Calculated properties

Crystal & Symmetry & Case & Method & Remark & Result \\
\hline
dipolar dissociation (DD) channel e⁻ + Co(SiCl3)(CO)4 → [SiCl3]⁻ + [Co(CO)4]⁺ + e⁻ (gas phase) & - & - & ωB97M-V//ωB97X-D3(BJ) & not checked against measurements; far from the other functionals; the double hybrid and the other functionals disagree; a ground state's spin is unsure & thermochemical threshold energy at 0 K 6.54 eV \\
LuCd2 & P6/mmm & (10-11) top surface, current in that plane and perpendicular to [-12-10], single crystal with fully diffuse surfaces & PBEsol + a Boltzmann size-effect model & not checked against measurements; its bulk resistivity comes from a calculation that missed its lab check; the phonons aren't converged; the lattice has imaginary phonons at 295 K in one or more functionals & square-wire resistivity at 295 K (5 nm wide) 41.6 μΩ cm; square-wire resistivity at 295 K (10 nm wide) 28.3 μΩ cm; square-wire resistivity at 295 K (20 nm wide) 21.8 μΩ cm \\
reaction Ru(chd)(CO)3* + O* → Ru(chd)(CO)2* + CO2* on Ru(10-11) & - & chd: 1,3-cyclohexadiene & harmonic transition-state theory on optB88-vdW//rev-vdW-DF2 & the same calculation in rev-vdW-DF2 missed its lab check on barriers; only an estimate, as no saddle converged & log10 of the forward rate constant in s⁻¹ (200 °C, per site at unit coverages) -3.7; log10 of the forward rate constant in s⁻¹ (300 °C, per site at unit coverages) -0.7; log10 of the forward rate constant in s⁻¹ (400 °C, per site at unit coverages) 1.4; log10 of the backward rate constant in s⁻¹ (300 °C, per site at unit coverages) 6.6 \\
MoSi2 & I4/mmm & C11b structure, in compression along [001], other stresses relaxed & r2SCAN & - & volume change (at 12% compressive strain) -6.9 %; volume change (at 14% compressive strain) -7.5 %; volume change (at 16% compressive strain) -7.7 % \\
an O vacancy near the interface of amorphous ZrO2 on amorphous SiO2 & - & 2.0 Å into the amorphous ZrO2 from interface 1, total charge +1, reaction: H in the O vacancy → the vacancy + H on a nearby anion & r²SCAN + harmonic transition-state theory & one path at one site in one model; the products have a lower arrangement; only H's modes are counted; no tunnelling; not checked against measurements & kinetic isotope effect on the reverse rate, hydrogen over deuterium (at 125 °C) 5.1; kinetic isotope effect on the reverse rate, hydrogen over deuterium (at 400 °C) 2.7 \\
freestanding rutile-type TiO2 (P42/mnm) nanosheet with (101) faces and a thickness of 6 cation layers & - & 2×1 cell, with 2 × (O replaced by 2 F) on each face per 50 Å² cell & one-shot HSE06 on r²SCAN+rVV10 orbitals and geometries & this method missed its lab check; the k-mesh can miss a band edge & ionisation energy (from the bulk band edge, mean of both faces) 8.87 eV \\
β-silicon nitride & P6_3/m & substitutional Ta on the Si site (Ta_Si), spin state with total moment 0 μB for defect charge +1 and 1 μB for defect charge 0 & HISS & such barriers missed their lab check, and real ones can be far lower & Marcus capture barrier (electron capture at charge +1) 1.75 eV; classical capture barrier from the configuration-coordinate curves (hole capture at charge 0) 2.46 eV; Marcus capture barrier (hole capture at charge 0) 2.36 eV \\
clean TiN(100) surface & - & bis(tert-butylimido)bis(dimethylamido)molybdenum adsorbed, in-plane cell area 1.78 nm², pressure of the gas 10 Pa & transition-state theory on rev-vdW-DF2//r²SCAN+rVV10 & not checked against measurements & log10 of the equilibrium fractional coverage by the intact molecule, ignoring reactions (250 °C) 0.0 \\
SiC (polytype 3C, space group F-43m, dopant Sn, C-site dopant occupancy 3.7%, concentration 1.8×10²¹ cm⁻³) & - & periodically doped with neutral impurities, r2SCAN cell parameters from before doping, excluding SOC & LAK on r²SCAN geometries & not checked against measurements & band velocity relative to the undoped band's (corrected for the array's band folding, conduction band, at the level that one electron per dopant would reach) 1; spectral weight kept by the unfolded band (conduction band, at the level that one electron per dopant would reach) 79 %; share of the band on Sn (conduction band, at the level that one electron per dopant would reach) 5.8 %; share of the band on the replaced atom before doping (conduction band, at the level that one electron per dopant would reach) 1.1 % \\
an adlayer of Me-amd on Al/Rh-terminated RhAl(110) & - & 1.77 nm² cell, Me-amd: N,N'-dimethylacetamidinate & r²SCAN+rVV10//rev-vdW-DF2 & not checked against measurements & mean formation energy per adsorbate (0.6 per nm², against CH4(g), NH3(g) and H2(g)) 3.58 eV; mean formation energy per adsorbate (1.1 per nm², against CH4(g), NH3(g) and H2(g)) 3.57 eV; mean formation energy per adsorbate (1.7 per nm², against CH4(g), NH3(g) and H2(g)) 3.61 eV; mean formation energy per adsorbate (2.3 per nm², against CH4(g), NH3(g) and H2(g)) 3.64 eV; mean formation energy per adsorbate (2.8 per nm², against CH4(g), NH3(g) and H2(g)) 3.70 eV; mean formation energy per adsorbate (3.4 per nm², against CH4(g), NH3(g) and H2(g)) 3.72 eV \\
CF2ICF2⁺ formation from gaseous C2F5I⁺ by neutral loss of F & - & parent molecule: pentafluoroiodoethane & ωB97M-V//ωB97X-D3(BJ) & not checked against measurements & dissociation energy at 0 K 3.60 eV \\
reaction Co(Me-amd)2(g) + Si2H6(g) → CoSi2(s) + 2 CH3NC(CH3)NCH2(g) + 4 H2(g) & - & Me-amd: N,N'-dimethylacetamidinate & r²SCAN+rVV10//rev-vdW-DF2 & this method missed its lab check, putting depositions too far uphill & electronic reaction energy 0.25 eV; reaction free energy with each gas at 1 bar (200 °C) -2.29 eV; reaction free energy with each gas at 1 bar (300 °C) -2.72 eV; reaction free energy with each gas at 1 bar (400 °C) -3.17 eV \\
a-InGaZnO4 (6.9 OH/nm²) & - & Ga atom (in CH4GaO; bonded to C and O, and to 2 O of the surface) of the adsorbed product of the step O-GaMe2* + H2O → O-GaMe(OH)* + CH4 (earlier: GaMe3 binds at O-H and loses Me as CH4), surface coverage 0.86 nm⁻² & r²SCAN ΔSCF on r²SCAN+rVV10 geometries & not checked against measurements; one small patch, and a learned potential made the glass; the surface is metastable, as it has a lower form; the product may have lower forms & core-level Ga 2p3/2 binding-energy shift (relative to Ga bonded to 3 C in gaseous GaMe3) -0.72 eV; initial-state part of the Ga 2p3/2 shift (relative to Ga bonded to 3 C in gaseous GaMe3) 0.08 eV; final-state (screening) part of the Ga 2p3/2 shift (relative to Ga bonded to 3 C in gaseous GaMe3) -0.80 eV \\
gas-phase reaction Al(CH3)2Cp → Al(CH3) + cyclo[CH(CH3)CHCHCHCH] & - & - & r²SCAN+rVV10//PBE0-D3(BJ) & not checked against measurements & reaction enthalpy at 298 K 258.6 kJ/mol \\
bixbyite indium oxide & Ia-3 & F-vacancy pair (F_O–V_O), charge +1, atom: In with 4 O at 2.12 to 2.28 Å and 1 F at 2.52 Å, 1.9 Å from the defect & r²SCAN ΔSCF & such values missed their lab check, which had only other elements & initial-state part of the In 3d shift (relative to the same site in the perfect crystal) 0.89 eV \\
zinc-blende indium arsenide & F-43m & substitutional B on the As site (B_As) & r²SCAN+rVV10 with HSE06 band edges & a further charge may be stable; this method missed its lab check & highest stable charge 0.00 e \\
amorphous In-Ga-Zn oxide (In:Ga:Zn = 1:1:4) & - & O atom (bonded to 1 In, 1 Ga and 1 Zn; to 1 In, 1 Ga and 2 Zn without the defect; 3.06 Å from the defect) at an O vacancy (charge +2; the missing O was bonded to 1 In and 3 Zn; nearest metals Zn at 1.9 Å, Zn at 2.1 Å, In at 2.2 Å, Zn at 2.5 Å and Zn at 3.6 Å) & LAK on r²SCAN geometries & such values missed their lab check; a learned potential made the glass & quadrupole coupling C_Q of ¹⁷O 3.37 MHz \\
a free-standing (001) film of 6 cation layers cut from tetragonal (P42/nmc) ZrO2 & - & indexed on a 3.6 × 3.6 × 5.2 Å cell, with 2 HF taken up on each face per 26 Å² cell & r²SCAN+rVV10 & not checked against measurements; it may have no barrier to the lower form; only metastable & mean bond length of F bound to 3 cations (inside the film) 2.28 Å; mean Bader charge of F bound to 3 cations (inside the film) -0.82 e \\
aqueous cleavage of the Zn-O bond of Zn(OH)(H2O)2-OZn(OH)(H2O)2 (a cluster model of an oxide of In, Ga, Zn or Sn, such as IGZO or ITO) by Cl⁻ & - & 3 additional explicit waters, etchant concentration 1 mol/L, via initial coordination of the entering group to the metal & ωB97M-V/C-PCM//B3LYP-D4 & this method missed its lab check; includes the metal's uptake of water; the metal may hold too few waters; forms with a further bridge, which can be much lower, were left out & Gibbs energy of the reactant complex relative to the separated reactants (25 °C) -9.1 kJ/mol; Gibbs energy of the first transition state relative to the separated reactants (Zn-Cl forms, 25 °C) 3.4 kJ/mol; Gibbs energy of the intermediate relative to the separated reactants (with the bond whole and a new group other than water on the metal, 25 °C) -33.5 kJ/mol; Gibbs energy of the second transition state relative to the separated reactants (Zn-O breaks and H transfer, 25 °C) -5.4 kJ/mol; Gibbs energy of the product complex relative to the separated reactants (25 °C) -25.7 kJ/mol \\
an intermediate of the gas-phase ligand exchange B(CH3)3 + Zn(C2H5)2 → B(CH2CH3)(CH3)2 + Zn(C2H5)(CH3) & - & singlet, with both the old and the new bonds & ωB97X-D3(BJ) & - & B-C distance (bond that the reaction breaks) 1.72 Å; B-C Mayer bond order (bond that the reaction breaks) 0.94; Zn-C distance (bond that the reaction breaks) 2.32 Å; Zn-C Mayer bond order (bond that the reaction breaks) 0.20; B-C distance (bond that the reaction forms) 1.70 Å; B-C Mayer bond order (bond that the reaction forms) 0.93 \\
Si in place of Hf at the head-to-tail 90° domain wall on (011) in polar orthorhombic (Pca21) Hf0.5Zr0.5O2 & - & a twin that exchanges b and c, by the operation (a,c,b), cations ordered in planes that alternate along a, charge 0, defect at (0, 0, 0) of the non-polar parent's cell, one defect per 75 Å² of wall, wall moving with oxygen staying in its cation tetrahedron & HSE06 on r²SCAN+rVV10 geometries & not checked against measurements; the wall slides freely from some places; only estimated from the clean wall's barrier & highest overall climb for the wall to pass the defect (easier direction) 0.688 eV; highest overall climb for the wall to pass the defect (harder direction) 0.689 eV \\
the gas-phase reaction B(OiPr)3 + H2S → B(OiPr)2(SH) + iPrOH & - & - & transition-state theory on CCSD(T)//PBE0-D3(BJ) & not checked against measurements; the barrier from the reactants' complex may be much higher & log10 of the rate per molecule in s⁻¹ under 100 Pa of the co-reactant (200 °C) -11.2; log10 of the rate per molecule in s⁻¹ under 100 Pa of the co-reactant (300 °C) -8.8; log10 of the rate per molecule in s⁻¹ under 100 Pa of the co-reactant (400 °C) -7.2 \\
intermediate in the gas-phase exchange of ligands between NbF5 and AlCl3 to give NbClF4 and AlCl2F & - & 2S+1 = 1, both reactant-side and product-side bonds present & ωB97X-D3(BJ) & - & Al-F distance (bond that the reaction forms) 1.78 Å; Al-F Mayer bond order (bond that the reaction forms) 0.64 \\
hydroxylated (101) face of α-cristobalite SiO2 with 4.9 OH nm⁻² present as single silanols & - & band of the Si-O stretch of OH bonded to Si (mixed with the bend of OH bonded to Si; motion of the slab's own bonds; 3 modes per cell) at the reacting site before the step O-H* + SiPh(OMe)3 → O-SiPh(OMe)2* + MeOH, computational cell 1.6 nm² in area & r²SCAN+rVV10 & - & mean length of the stretching bonds 1.630 Å; Cartesian force constant between the bond's two atoms (along the bond) 26.3 eV/Å²; share of the named motion in the band 52 % \\